Q: What does r2SCAN+rVV10 give for the reaction O-H* + Al(iBu)3 → O-Al(iBu)2* + isobutane (first ligand exchange) on α-cristobalite SiO2(101) with a single-silanol surface concentration of 4.9 × 10¹⁴ cm⁻² (A_cell = 1.63 nm²)?
A: The product bond length r(Al–O) for the newly formed bond is 1.75 Å.